PBEsol0 run on In₂AlAs₂P (Cm, #8) finished: calculated E_g = 1.95 eV
r2SCAN run on Ba2Y2AgAuSe2Te4 (Amm2) finished: ρ = 6.478 g/cm3, ⟨d_NN⟩ = 2.856 Å, a-axis lattice constant = 11.01 Å, unit cell dimension b = 4.454 Å, c-axis lattice parameter = 14.90 Å, ⟨d_NN⟩ (Ba site, 2-fold coordination) = 3.318 Å
PET-OMAD-S+D3(BJ) (machine-learned potential) run on ordered W₀.₅Mo₀.₅S₂ (P6̄m2, #187), -3% strain along [112̄0], no Poisson relaxation (remark: without LO-TO splitting) finished: highest Γ-point phonon frequency = 483 cm-1
G0W0+BSE run on ordered K₀.₅Rb₀.₅AlSe₂ (Pm, #6), using the KRbAl₂S₄ cell parameters finished: n(589 nm) with excitonic effects = 2.058
PBEsol run on TaInO2 (R-3m) (remark: without LO-TO splitting) finished: highest Γ-point phonon frequency = 487 cm-1
r2SCAN run on zinc-blende BP (F4̄3m, #216), +2% strain along [110], no Poisson relaxation finished: ⟨d_NN⟩ = 1.966 Å, smallest first-neighbour distance of phosphorus = 1.966 Å, maximum distance from P to its first-shell neighbors = 1.985 Å
PBEsol run on Ga₂AlN₂As (P3m1, #156), P = 6 GPa finished: volume = 13.6 Å3/atom
r2SCAN run on beryllium cadmium sulfide BeCd₃S₄ (I4̄2m, #121) finished: volume = 22.1 Å3/atom